Simulation summary

PBEsol gives ordered Al₀.₅In₀.₅P₀.₂₅As₀.₂₅Sb₀.₅ in Amm2 an isotropic shear modulus μ (Hill approximation) of 28.43 GPa, an aggregate Young's modulus Y (VRH) of 73.16 GPa, a largest normal-mode wavenumber at the simulation cell's Brillouin-zone center of 358.2 cm^-1, a mixing enthalpy with respect to Amm2 Al₄PAsSb₂ and Amm2 In₄PAsSb₂ of 7.830 meV per atom, a Poisson's ratio ν_H in the Hill approximation of 0.287 and a theoretical Vickers hardness (H_v, empirical model) of 4.293 GPa.
HSE06 gives a (001) slab of α-cristobalite SiO₂ in P4₁2₁2 (8.8 Å slab) an E_vac − E_CBM of 3.85 eV. Experimentally, SiO2 (amorphous) has an electron affinity of 0.9 eV (300 K, approximate).
HSE06 gives a (110)-oriented film of PbO₂ (thickness t ≈ 9 Å) a theoretical lowest direct bandgap of 1.446 eV.
r2SCAN-L gives a neutral Ta-on-Hf antisite in a sheet of HfZrTaSe6 (36-atom cell) a workfunction of 5.03 eV.
PBEsol gives PdTi₄ in I4/mmm a DOS near E_F (about ±0.4 eV) of 1.296 states/eV per atom.
r2SCAN+D3(BJ) predicts that a tin atom occupying a sulfur lattice site (Sn(S)) in 1T-VS₂ (substituted fraction x = 1/18) has a ΔE_sub of 0.82 eV.
r2SCAN gives a (010) slab of GaIn₂Ba in Amm2 (7.6 Å slab) a workfunction of 3.51 eV.
HSE06 gives ordered TlO₃Br₀.₅Cl₀.₅ in R3m a theoretical band-gap energy of 5.47 eV.